DFT results

r2SCAN predicts that tetragonal cerium nickel borocarbide (CeNi2B2C) (I4/mmm) has a B–C nearest-neighbor distance of 1.50 Å, a Ni–B nearest-neighbor distance of 2.09 Å and a Ce–C nearest-neighbor distance of 2.57 Å. r2SCAN+rVV10 predicts that triclinic Rb2TaTe3 (P-1) has a Ta–Te nearest-neighbor distance of 2.61 Å and a Rb–Te nearest-neighbor distance of 3.58 Å. r2SCAN+rVV10 gives triclinic C24H12B2N4O4 (P-1) a C–H nearest-neighbor distance of 1.08 Å, a C–N nearest-neighbor distance of 1.16 Å, a first-neighbor distance r(C–C) of 1.35 Å, a C–O nearest-neighbor distance of 1.37 Å and a B–O nearest-neighbor distance of 1.39 Å. r2SCAN gives orthorhombic AuBi (Cmcm) a first-neighbor distance r(Au–Au) of 2.91 Å and an Au–Bi nearest-neighbor distance of 2.92 Å. r2SCAN predicts that LaSc2Pt4Al (R-3m) has a Pt–Al nearest-neighbor distance of 2.57 Å, a Sc–Pt nearest-neighbor distance of 2.69 Å and a La–Pt nearest-neighbor distance of 3.18 Å. r2SCAN+rVV10 gives triclinic At2O15S4 (P1) a S–O nearest-neighbor distance of 1.42 Å and an At–O nearest-neighbor distance of 2.12 Å. r2SCAN+rVV10 predicts that DyOI (P4/nmm) has a Dy–O nearest-neighbor distance of 2.24 Å and a Dy–I nearest-neighbor distance of 3.34 Å. r2SCAN gives tetragonal RhVZr2 (P4/mmm) a Zr–Rh nearest-neighbor distance of 2.85 Å and a Zr–V nearest-neighbor distance of 2.90 Å. r2SCAN gives B-type thulium oxide a Tm–O nearest-neighbor distance of 2.14 Å. r2SCAN gives orthorhombic MnNiZr (Imma) a Mn–Ni nearest-neighbor distance of 2.52 Å and a Zr–Ni nearest-neighbor distance of 2.91 Å. r2SCAN predicts that Li4Dy3YS8 (R-3m) has a Dy–S nearest-neighbor distance of 2.73 Å, a Li–S nearest-neighbor distance of 2.73 Å and an Y–S nearest-neighbor distance of 2.73 Å. r2SCAN gives tetragonal BCoNZr (P4/nmm) a B–N nearest-neighbor distance of 1.52 Å, a Co–B nearest-neighbor distance of 2.02 Å and a Zr–N nearest-neighbor distance of 2.24 Å. r2SCAN gives Zr2NbSn (P4/mmm) a Zr–Nb nearest-neighbor distance of 3.00 Å and a Zr–Sn nearest-neighbor distance of 3.06 Å. r2SCAN+rVV10 predicts that C13H18N2O6 (P-1) has a H–O nearest-neighbor distance of 0.98 Å, a H–N nearest-neighbor distance of 1.02 Å, a C–H nearest-neighbor distance of 1.08 Å, a C–O nearest-neighbor distance of 1.24 Å, a C–N nearest-neighbor distance of 1.33 Å and a first-neighbor distance r(C–C) of 1.38 Å. r2SCAN gives monoclinic Ag7Ca3Ga4 (C2/m) an Ag–Ga nearest-neighbor distance of 2.61 Å and a Ca–Ag nearest-neighbor distance of 3.10 Å. r2SCAN gives orthorhombic Cr2NiPd6 (Fmmm) a Cr–Pd nearest-neighbor distance of 2.62 Å and a Ni–Pd nearest-neighbor distance of 2.64 Å. r2SCAN predicts that tetragonal AgMg2Pd5 (I4/mmm) has a Mg–Pd nearest-neighbor distance of 2.78 Å, a Pd–Ag nearest-neighbor distance of 2.78 Å and a first-neighbor distance r(Pd–Pd) of 2.78 Å. r2SCAN gives orthorhombic EuN4Ta2 (Cmcm) a Ta–N nearest-neighbor distance of 1.99 Å and a Eu–N nearest-neighbor distance of 2.45 Å. r2SCAN gives La2Ni3AgGe4 (P-4m2) a Ni–Ge nearest-neighbor distance of 2.40 Å, an Ag–Ge nearest-neighbor distance of 2.56 Å and a La–Ge nearest-neighbor distance of 3.21 Å. r2SCAN+U predicts that trigonal Br6CaNaU (P-31c) has a Ca–Br nearest-neighbor distance of 2.90 Å, a U–Br nearest-neighbor distance of 2.93 Å and a Na–Br nearest-neighbor distance of 3.04 Å. r2SCAN+rVV10 predicts that orthorhombic AgNTe2 (Cmmm) has a first-neighbor distance r(N–N) of 1.10 Å and an Ag–Te nearest-neighbor distance of 2.78 Å. r2SCAN predicts that orthorhombic LaSi4Sr2 (Immm) has a first-neighbor distance r(Si–Si) of 2.37 Å, a Sr–Si nearest-neighbor distance of 3.19 Å and a La–Si nearest-neighbor distance of 3.29 Å. r2SCAN predicts that tetragonal Al3Co2V (P4/mmm) has a Co–Al nearest-neighbor distance of 2.44 Å and a first-neighbor distance r(V–V) of 2.76 Å. r2SCAN+rVV10 gives monoclinic CeS3Tl2 (C2/m) a Ce–S nearest-neighbor distance of 2.71 Å and a Tl–S nearest-neighbor distance of 3.03 Å.